DFT results

layered hexagonal ZnO (layers constrained to be planar) with 50% of all cations replaced by Mg, exclusively in alternate basal planes, no applied stress or strain, modeled with a Zn24Mg24O48 cell
functional: r2SCAN
remark: not checked against measurements
lattice constant a: 3.470 Å
unit-cell edge c: 4.274 Å